First-principles data

Compound  Space group  Case  Functional  Remark  Double refraction (ne − no)  experimental value
zinc-blende CdS  F-43m  at 8 GPa  PBE  -  0.000  CdS (P63mc) at ambient pressure: size of the birefringence = 0.014 (single crystal, at 550 nm)
CdI2-type MgBr2  -  -  PBE+D3(BJ)  doubtful  -0.092  -